Computed values

tetragonal lanthanum oxide fluoride (space group P4/nmm, no. 129)
functional: PBEsol+U
calculated band gap: 4.61 eV